DFT results

## cyclo[C(C(CH)(CH₃))CHCHC(CH₂)CHCH](ads) → cyclo[C(C(C)(CH₃))CHCHC(CH₂)CHCH](ads) + H(ads) on Ru(10-11)
harmonic transition-state theory on rev-vdW-DF2 results
remark: this method missed its lab check on barriers
log10 k_fwd (s⁻¹) at 200 °C: 9.2
log10 k_fwd (s⁻¹) at 300 °C: 9.8
log10 k_fwd (s⁻¹) at 400 °C: 10.3
lg(k_rev/s⁻¹) at 300 °C, site-normalised, unit coverages: 6.4